[r2SCAN with HSE06 band edges] NbO3Rb (space group P4mm), O vacancy, 2c site (0.5, 0, 0.6), most favorable growth conditions for this defect (remark: further charges may be stable): defect formation energy ΔHD,q (q = +2, EF = EV) = -4.35 eV, defect formation energy ΔHD,q (q = +1, EF = EV) = -1.53 eV